DFT results

| Formula | Symmetry | Case | Method | Result |
|---|---|---|---|---|
| B7N5P2 | R3m | +1.5% biaxial strain in the (11-20) plane, other dimensions held | DFT (r2SCAN) | average nearest-neighbor distance 1.624 angstrom; shortest N nearest-neighbour distance 1.571 angstrom; maximum distance from N to its first-shell neighbors 1.700 angstrom |
| Ca4Al4P4CN3 | I4mm | on the lattice of Ca4Fe4P4CN3 | DFT-PBEsol | average nearest-neighbor distance 1.935 angstrom; average of the 4 shortest interatomic distances from the Al site 2.323 angstrom |
| Na2SiSe3 | P21/c | on the lattice of Ag2SiSe3 | hybrid DFT (HSE06) | average nearest-neighbor distance 2.422 angstrom; average of the 6 shortest interatomic distances from the Na site 2.988 angstrom |
| Pt6Al8Si | R-3 | on the lattice of Pt6Ga8Si | DFT (r2SCAN) | average nearest-neighbor distance 2.544 angstrom; avg. 1NN shell distance (Al site) 2.788 angstrom |
| MgCu2O3 | Pmmn | +1.5% shear strain between [100] and [001] | DFT (r2SCAN) | average nearest-neighbor distance 1.935 angstrom; shortest O nearest-neighbour distance 1.904 angstrom; maximum distance from O to its first-shell neighbors 2.145 angstrom |
| CoAgAl5 | R3m | on the lattice of CoCuAl5 | DFT (r2SCAN) | average nearest-neighbor distance 2.584 angstrom; average of the 12 shortest interatomic distances from the Ag site 2.760 angstrom |
| Y2TiFe3Ge4 | C222 | on the lattice of Y2MnFe3Ge4 | DFT-PBEsol | average nearest-neighbor distance 2.468 angstrom; average of the 4 shortest interatomic distances from the Ti site 2.439 angstrom |
| SnBi2ZrO6 | R3 | +1.5% shear strain between [0001] and [1-100] | hybrid DFT (HSE06) | average nearest-neighbor distance 2.161 angstrom; shortest Sn nearest-neighbour distance 2.358 angstrom; maximum distance from Sn to its first-shell neighbors 2.578 angstrom |